DFT results

Sb2AsSe2 (space group C2/m, no. 12), bismuth-on-antimony substitution (BiSb) (3-fold site), 1 of 12 replaced; HSEsol; calculated largest energy gap near the Fermi level 0.252 eV; calculated E_LUMO − E_HOMO 0.252 eV
scandium monotelluride(11-20) (space group P6_3/mmc, no. 194), 4.1-Å-thick slab; HISS; work function Φ 3.7 eV
PdNiSn (space group P21/m); HSE06; calculated VBM–CBM gap 0.0 eV
Ta2Mo2Se5Te3 (space group P3m1, no. 156), neutral vacancy on the selenium sublattice (VSe) (site 2 of 5), pure-element reservoirs, 36-atom supercell; mBEEF (remark: doubtful: it includes the strain energy of another functional's geometry); E_form 2.9 eV
SrScAgSSe2(110) (space group Cmcm, no. 63), 11.5-Å-thick slab; MS1; electron affinity (EA) 3.1 eV
Lu6Al2N (space group Fm-3m, no. 225); PBEsol; bulk modulus B 74 GPa
Ir3Al4 (space group R-3m), (0001) surface, 6.7 Å film; r²SCAN; density of electronic states g(E) within roughly 0.2 eV on either side of the Fermi level 0.399 states/eV per atom
Pb3SrO4 (space group Cmmm); LDA; enthalpy of formation -1.7 eV atom⁻¹
BaNiSn(110) (space group P2_13, no. 198), 9.7-Å-thick slab; HSE06; work function Φ 2.5 eV
MgFe4Sn6(100) (space group I-42m, no. 121), 9.8-Å-thick slab; BEEF-vdW; total magnetic moment per atom 0.8 μB per atom
HfZr3O (space group Pm-3m, no. 221); MACE-MPA-0 (machine-learned potential); atomic volume 19 Å3/atom
plutonium monosulfide (space group Fm-3m, no. 225), phosphorus-on-sulfur substitution (PS), 1 of 16 replaced; PET-OMat-S (machine-learned potential); substitutional energy 1.0 eV